Calculated properties

| Crystal | Case | Method | Remark | Result |
|---|---|---|---|---|
| H2* → 2 H* on Cl-precovered Mo(110) (8.9 Cl/nm²) | supercell area of 1.12 nm² | rev-vdW-DF2 | not checked against measurements; the layer rearranges into a higher form than its reference, and a lower one may exist | reaction energy (each species adsorbed separately) -0.35 eV |
| Al(CH3)2F(ads) → Al(CH3)F(ads) + CH3(ads) on Al3Ti(110) with Al termination | - | optB88-vdW//rev-vdW-DF2 | this method puts whole depositions too far uphill | reaction energy (each species adsorbed separately) 0.00 eV |
| fluorinated (10-10) facet of wurtzite-phase ZnO carrying 11.9 F per square nanometre | ligand transfer F* + GaCl3 → Cl* + GaFCl2, which hands Cl to a top Zn atom (originally bonded to 4 F and 1 O), 1.34 nm² supercell | r2SCAN+rVV10 | not checked against measurements; a surface atom is also pulled from its site; the surface is metastable, as it has a lower form | reaction energy (from the separated reactants to the adsorbed products, before desorption) -1.52 eV |
| amorphous MoO3 slab with a surface OH density of 4.1 per nm², modeling the native oxide on molybdenum | reaction O-H* + Mo(NtBu)2(NMe2)2 → O-Mo(NtBu)2(NMe2)* + HNMe2 (Mo(NtBu)2(NMe2)2 = bis(tert-butylimido)bis(dimethylamido)molybdenum), surface cell area 1.46 nm² | optB88-vdW//r2SCAN+rVV10 | not checked against measurements; one patch of a glass that a learned potential made | reaction energy (from the separated reactants to the adsorbed products) -2.32 eV; reaction energy (from the separated reactants to the separated products) -1.54 eV; desorption energy of the gaseous product 0.78 eV |
| amorphous WO3 with 4.1 OH per nm² (a model of tungsten's native oxide) | reaction Ru(acac)2(CO)2 → Ru(acac)(CO)2* + acac* (Ru(acac)2(CO)2 = bis(acetylacetonato)dicarbonylruthenium), 1.46 nm² cell | HSE06-D3(BJ)//r2SCAN+rVV10 | not checked against measurements; one patch of a glass that a learned potential made | reaction energy (from the separated reactants to the adsorbed products) -0.09 eV |
| clean (0001) surface of cobalt | reaction AlMe3 → AlMe2* + Me* (AlMe3 = trimethylaluminium), surface cell area 0.84 nm² | optB88-vdW//r2SCAN+rVV10 | not checked against measurements | reaction energy (from the separated reactants to the adsorbed products) -1.55 eV |
| the reaction cyclo[C(CCH)CHCHCHCH]* → cyclo[C(CCH)CCHCHCH]* + H* on Al/Co-terminated CoAl(110) | - | RPBE//rev-vdW-DF2 | not checked against measurements | reaction energy (each species adsorbed separately) -0.07 eV |
| H/Ge(111) surface, H-covered everywhere but the reaction site | reaction Cl* + H* → HCl(g) (recombinative desorption) at two neighbouring top atoms (Ge-Cl and Ge-H), 1.25 nm² supercell | rev-vdW-DF2//r2SCAN+rVV10 | not checked against measurements | reaction energy (to the separated products) 1.95 eV |
| reaction (Cp)* → CHCHCHCHCH* on Al/Rh-terminated RhAl(110) | - | r2SCAN+rVV10//rev-vdW-DF2 | not checked against measurements | reaction energy (each species adsorbed separately) 0.92 eV |
| *NHCHCHNH → *NHCHCHN + *H on the Al/Ni-terminated NiAl(110) facet | - | rev-vdW-DF2 | not checked against measurements | reaction energy (each species adsorbed separately) -0.31 eV |
| clean Si(001)-(2×1) under +1.5% biaxial strain | reaction P (second layer) + Si (top layer) → P (top layer) + Si (second layer) (direct exchange between the top two layers; the two bonded atoms swap places directly, with no adatom or vacancy to help), 2.44 nm² supercell | HSE06-D3(BJ)//r2SCAN+rVV10 | not checked against measurements; a bare dimer is flat rather than buckled in some state; its electronic state is in doubt; on this stretched face a flat dimer may be lower | reaction energy -0.70 eV |
| hydrogen abstraction from HCOOH* by hfac* yielding HCOO* and Hhfac* on the (0001) face of ruthenium | Hhfac: hexafluoroacetylacetone (enol), hfac: hexafluoroacetylacetonate | RPBE//rev-vdW-DF2 | not checked against measurements | reaction energy (each species adsorbed separately) -0.49 eV |
| amorphous Al2O3 with 7.2 OH per nm² | reaction O-H* + Hf(NMe2)4 → O-Hf(NMe2)3* + HNMe2 (Hf(NMe2)4 = tetrakis(dimethylamido)hafnium) at a full inhibitor layer of ethanol (bound by EtOH + OH* → C2H5O* + H2O; 5.4 per nm²), 1.11 nm² cell | HSE06-D3(BJ)//r2SCAN+rVV10 | not checked against measurements; a surface atom is drawn up, over an unknown barrier; one patch of a glass that a learned potential made; the slab has a lower form | reaction energy (from the separated reactants to the adsorbed products) -0.14 eV; reaction energy (from the separated reactants to the separated products) 0.07 eV |
| reaction Ir(cod)* + O* → Ir(cyclo[CCH2CH2CHCHCH2CH2CH])* + OH* on Ir(111) | cod: 1,5-cyclooctadiene | r2SCAN+rVV10//rev-vdW-DF2 | this method puts whole depositions too far uphill | reaction energy (each species adsorbed separately) -0.03 eV |
| amorphous HfO2 with 6.7 OH/nm² | reaction [CH3S]* + HfCp(NMe2)3 → NMe2* + [CH3S]Hf(C5H5)(NMe2)2 (HfCp(NMe2)3 = (cyclopentadienyl)tris(dimethylamido)hafnium) at a full inhibitor layer of methanethiol (bound by MeSH + OH* → CH3S* + H2O; 3.3 per nm²), surface cell area 1.19 nm² | r2SCAN+rVV10 | not checked against measurements; one patch of a glass that a learned potential made | reaction energy (from the separated reactants to the adsorbed products) -0.91 eV; reaction energy (from the separated reactants to the separated products) -0.11 eV |
| reaction Cu(cyclo[CH2CH2CHCHCH2CHCHCH])(hfac)* → Cu(hfac)* + cyclo[CH2CH2CHCHCH2CHCHCH]* on Al-terminated θ-CuAl2(001) | hfac: hexafluoroacetylacetonate | r2SCAN+rVV10//rev-vdW-DF2 | this method puts whole depositions too far uphill; a pose with a barely broken bond is lower | reaction energy (each species adsorbed separately) -0.86 eV |
| the reaction Si2H6* → SiH3SiH2* + H* on Ni/Si-terminated NiSi(111) precovered with 1.9 acac per nm² | 1.54 nm² cell, acac: acetylacetonate | r2SCAN+rVV10//rev-vdW-DF2 | not checked against measurements | reaction energy (each species adsorbed separately) -1.25 eV |
| clean (110) surface of tungsten | reaction [S]* + Mo(CO)6 → [S]Mo(CO)5* + CO at a full inhibitor layer of benzenethiol (bound by PhSH → C6H5* + S* + ½ H2; 2.0 per nm²), surface cell area 1.48 nm² | r2SCAN+rVV10 | not checked against measurements | reaction energy (from the separated reactants to the adsorbed products) -1.49 eV; reaction energy (from the separated reactants to the separated products) 0.32 eV |
| reaction (Cp)* → CHCHCHCHCH* on Co/Si-terminated CoSi(100) | - | rev-vdW-DF2 | not checked against measurements | reaction energy (each species adsorbed separately) 0.24 eV |
| Rh(111) at a terrace loading of 6.0 Cl/nm² | etch step *RhCl + *Cl → RhCl2(g) (the Rh is an adatom, and takes Cl from the terrace), 0.99 nm² supercell | RPBE//r2SCAN+rVV10 | not checked against measurements; another form of the site takes a further ligand with no barrier; its electronic state is in doubt; other bonds change too; r2SCAN+rVV10's magnetism here may be an artefact; the open-shell product is less sure | reaction energy (to the separated products) 1.54 eV |
| Si(100)-(2×1), with one Cl on each dimer atom | etch step (*Si)2(*SiCl)SiCl → the surface without it + SiCl2(g) (SiCl2 leaving, with its neighbour's Cl), 1.18 nm² cell | HSE06-D3(BJ)//r2SCAN+rVV10 | r2SCAN+rVV10 missed its lab check on desorption; for the first to leave a perfect terrace; other bonds change too | reaction energy (to the separated products) 5.78 eV; desorption energy of the gaseous product 0.80 eV |
| fragmentation of surface-bound CHCHCC into surface-bound CHCHC and a carbon adatom on the (001) face of beta-Mo2N terminated by molybdenum and nitrogen | - | optB88-vdW//rev-vdW-DF2 | not checked against measurements | reaction energy (each species adsorbed separately) -0.25 eV |
| SiI3CH2CHCH2* dissociation to SiI2CH2CHCH2* + I* on Ni-terminated δ-Ni2Si(100) (cell axes ordered b < a < c) | - | RPBE//rev-vdW-DF2 | not checked against measurements | reaction energy (each species adsorbed separately) -1.99 eV |
| clean TiN(100) surface | reaction Ru(tmm)(CO)3 → Ru(tmm)(CO)2* + CO* (Ru(tmm)(CO)3 = tricarbonyl(trimethylenemethane)ruthenium) at a full inhibitor layer of butanal (bound by butanal → C4H7O* + ½ H2; 5.6 per nm²), surface cell area 1.78 nm² | optB88-vdW//r2SCAN+rVV10 | not checked against measurements; the inhibitors move aside, over an unknown barrier | reaction energy (from the separated reactants to the adsorbed products) 0.70 eV |